Calculated properties

Crystal; Space group; Theory; Remark; Result
BeHg3Te6Zn2; #8; DFT (PBEsol); doubtful: the gap is so narrow that the bands may be inverted; electron effective mass 0.03 electron masses
MgTe4Y2; #187; DFT (PBE); -; theoretical band gap 1.1 eV